Computed values

With r²SCAN+rVV10, we obtain for the reaction F* + H* → HF(g) (recombinative desorption) at the two atoms of one dimer (Ge-F and Sn-H) on otherwise clean Ge(001)-(2×1) surface (surface cell area 2.56 nm²) (remark: this method missed its lab check on barriers) an activation energy of 1.62 eV and a reverse reaction barrier relative to the adsorbed product state of 0.63 eV.